At the HISS level, a neutral Cd vacancy (site 2 of 2) in ordered Cd0.5Zn0.5S (space group Cm, monoclinic) (32 atoms per supercell) (remark: doubtful) shows a total magnetization of the cell of 2 Bohr magnetons.